First-principles data

Within ωB97X-D3(BJ), gaseous WI2⁻ (sextet, anion of: tungsten diiodide) is found to have a zero point energy (ZPE) of 0.026 eV.

A surface N atom (bonded to H and Si, and to Si of the adsorbate; donating an H bond to N; level with the adsorbate-free surface's top heavy atom) beside the adsorbed product of the step N-H* + Si(nPr)Cl3 → N-Si(nPr)Cl2* + HCl on β-Si3N4(0001) with 6.0 NH2 and 6.0 NH per nm² (coverage 0.67 per nm²) was studied in PBEsol ΔSCF on r2SCAN+rVV10 geometries (remark: its lab check passed, but had no case like this; the product may have lower forms), where its N 1s core-level binding energy (CLBE, from the surface's pre-adsorption vacuum level, aligned to one measured peak) equals 401.60 eV and its ΔE$_B$(N 1s) relative to the substrate line equals 1.05 eV.